When the (010) surface plane of orthorhombic SnSeTe (space group No. 62) (slab thickness = 8.1 Å) is calculated with HSE, the conduction band minimum below the vacuum level is 4.35 eV. When the (001) surface of Ba2GaSe (space group Cmcm) (4.5 Å film) is calculated with HSE (remark: doubtful: this k-mesh is coarse for a metal), the conduction band minimum below the vacuum level is 1.64 eV. When the (112̄0) surface plane of rhombohedral LiVSe₂ (space group No. 160) (slab thickness = 13.4 Å) is calculated with LDA, the conduction band minimum below the vacuum level is 4.47 eV. We ran vdW-DF3-opt1 on a 2D form of trigonal ordered Ga₀.₅Al₀.₅Se₀.₅S₀.₅ (space group No. 156) (1-layer) (remark: doubtful) and found that its conduction band minimum below the vacuum level is 3.62 eV. When the (110) surface of Ta2S3 (space group P21/m) (11.4 Å film) is calculated with HSE (remark: doubtful: this k-mesh is coarse for a metal), the conduction band minimum below the vacuum level is 3.24 eV. When the (100) surface of MgGa2SiN4 (space group I-42m) (4.5 Å film) is calculated with HSE, the conduction band minimum below the vacuum level is 5.85 eV. When the (010) surface plane of orthorhombic RbHg₂InTe₄ (space group No. 23) (slab thickness = 4.4 Å) is calculated with rev-vdW-DF2, the conduction band minimum below the vacuum level is 3.35 eV. When the (010) surface plane of monoclinic ordered In₀.₅Al₀.₅P₀.₂₅Sb₀.₇₅ (space group No. 8) (slab thickness = 4.4 Å) is calculated with HSEsol, the conduction band minimum below the vacuum level is 3.51 eV. When the (100) surface plane of orthorhombic LaSeCl (space group No. 62) (slab thickness = 7.5 Å) is calculated with r²SCAN+SOC, the conduction band minimum below the vacuum level is 3.88 eV. When the (100) surface plane of orthorhombic ordered CdS₀.₅Te₀.₅ (space group No. 31) (slab thickness = 13.1 Å) is calculated with HSEsol, the conduction band minimum below the vacuum level is 4.04 eV. We ran GGA-PBEsol on the (11-20) surface of CaCuSb (space group P63/mmc) (4.4 Å film) and found that its conduction band minimum below the vacuum level is 3.16 eV. We ran GGA-PBEsol on the (100) surface plane of tetragonal Na₂HgSnSe₄ (space group No. 82) (slab thickness = 10.1 Å) and found that its conduction band minimum below the vacuum level is 3.84 eV.